DFT results

When SrZn3Ag2 (space group P6/mmm) (on the lattice of SrAu3Ag2) is calculated with OFR2, the theoretical VBM–CBM gap is 0.00 eV.
When VGe₃S₈ (space group #71) is calculated with MACE-MPA-0 (machine-learned potential) (remark: not the ground state), the atomic volume is 19.7 Å³ per atom.
When wurtzite BeS is calculated with PBEsol, the atomic volume is 14.2 Å³ per atom.
When BeZn4Te5 (space group R3m) is calculated with PET-OMAD-S (machine-learned potential) (remark: without LO-TO splitting), the highest Γ-point phonon frequency is 468 1/cm.